* V4Si in C2/c: DFT (r2SCAN) magnetic moment 0.00 μB/atom
* Co3 Ir1 S8 Zn2 in P$\bar{4}$3m, (100) facet, spin polarisation off: DFT (r2SCAN) (remark: may be polar) E$_{surf}$ 1.04 J m⁻²
* Br1 Cl7 Re2 in P2$_{1}$/c: r2SCAN+rVV10 density 4.66 g/cm³, energy above the lowest-energy combination of other phases 13 meV/atom, crystal binding energy relative to isolated atoms 3.49 eV atom⁻¹
* O9 S3 Sr1 in C2: G₀W₀@r2SCAN lowest direct r2SCAN+G0W0 bandgap 7.02 eV, energy of the minimum direct gap above E$_{g}$ in r²SCAN-based G₀W₀ 0.06 eV
* As4 Nb3 in I$\bar{4}$3d: r2SCAN+rVV10 density 7.94 g/cm³, energy above the lowest-energy combination of other phases 415 meV/atom, crystal binding energy relative to isolated atoms 4.98 eV atom⁻¹, DOS(E$_{F}$) 0.73 per eV per atom
* boron nitride in P6$_{3}$/mmc, (0001) facet: DFT (r2SCAN) ionization potential (IP) 6.06 eV
* Ni1 O6 Si1 Y2 in Pnma: r2SCAN+U maximum on-site magnetic moment 1.65 μ_B, magnetisation μ$_{0M}$ 0.00 T, energy advantage of parallel spin alignment over the best alternative arrangement -6 meV per magnetic atom
* As1 Ni3 Ti2 Zr1 in Pmm2: DFT (r2SCAN) formation enthalpy -0.61 eV atom⁻¹
* I1 K2 O6 Sc1 in Fm$\bar{3}$m: hybrid DFT (HSE06) calculated E$_{g}$ (direct) 3.78 eV
* Cr4 K1 Na3 Te8 in R$\bar{3}$m: r2SCAN+rVV10 magnetic moment 0.75 μB/atom
* Mn2GeSe5 in C2221: HSE06+D3 V/N 23.4 Å^3/atom
* Ca3 Cu8 O11 in Pmmn: r2SCAN+U+rVV10 maximum on-site magnetic moment 0.65 μ_B, magnetisation μ$_{0M}$ 0.00 T, energy advantage of parallel spin alignment over the best alternative arrangement -131 meV per magnetic atom
* Co3 Cu1 Ni4 in P4/mmm, double counting: fixed, bands: r2scan, kelvin: 600: r2SCAN+DMFT at 600 K with a fixed double counting magnetic-ion contribution to the states at the poorer edge of the DMFT gap (0 if there is no gap or a wide band sets it) 0.00 %
* Hf1 N1 Ni2 in Cmcm: DFT (r2SCAN) (remark: the magnetic order is undecided) magnetic moment 0.24 μB/atom
* Hf1 Ti7 in Im$\bar{3}$m, (100) facet: DFT (r2SCAN) E$_{surf}$ 1.74 J m⁻²
* Be1 Fe1 Mn1 O4 in Pnma: r2SCAN+U V/N 9.5 Å^3/atom
* Co1 Cr2 Ga1 in Pmma: DFT (r2SCAN) density 7.74 g/cm³, energy above the lowest-energy combination of other phases 49 meV/atom, crystal binding energy relative to isolated atoms 3.68 eV atom⁻¹, DOS(E$_{F}$) 0.46 per eV per atom
* Fe9 Ge4 Mn4 Nb4 Os3 in R3: r2SCAN+rVV10 formation enthalpy -0.18 eV atom⁻¹
* Ag1 Fe1 O4 Se1 in P1: r2SCAN+U+rVV10 calculated E$_{g}$ (direct) 1.70 eV
* O12 V5 in P2$_{1}$/c: r2SCAN+U calculated E$_{g}$ 0.71 eV
* Ge2 Ir1 La2 in I4$_{1}$/amd: DFT (r2SCAN) magnetic moment 0.00 μB/atom
* As2 Be1 O6 in C2: diffusion Monte Carlo on cohesion (with LDA's fixed nodes) diffusion Monte Carlo cohesive energy 4.59 eV atom⁻¹
* N4 Na1 Ta1 W1 in Pnma: r2SCAN+rVV10 magnetic moment 0.00 μB/atom
* Hf1 La3 Li1 O9 Ti1 in P$\bar{1}$, (02$\bar{1}$) facet: DFT (r2SCAN) E$_{surf}$ 1.17 J m⁻²
* ThVO4 in I41/amd: r2SCANh maximum on-site magnetic moment 0.72 μ_B, magnetisation μ$_{0M}$ 0.00 T, energy advantage of parallel spin alignment over the best alternative arrangement -4 meV per magnetic atom
* Te4 W1 Zr1 in Cm: r2SCAN+rVV10 density 7.66 g/cm³, energy above the lowest-energy combination of other phases 73 meV/atom, crystal binding energy relative to isolated atoms 4.58 eV atom⁻¹, DOS(E$_{F}$) 0.31 per eV per atom
* La1 P2 V1 in Cmm2: r2SCAN+rVV10 V/N 20.6 Å^3/atom
* Gd1 Mo16 O44 in P1: r2SCAN+U formation enthalpy -2.04 eV atom⁻¹
* β-sodium azide: DD-r2SCANH calculated E$_{g}$ 7.81 eV
* B1 O4 Re1 in I4$_{1}$/amd: hybrid DFT (HSE06) magnetic moment 0.00 μB/atom
* Y2ZrCo2 in P4/mbm: DFT-PBEsol V/N 19.5 Å^3/atom
* Cu1 Ga1 Mn2 in I4/mmm: DFT (r2SCAN) magnetisation with non-collinear order allowed 1.00 T, E$_{FM}$ − E$_{min}$ (minimum over collinear and non-collinear orders) 72 meV per magnetic atom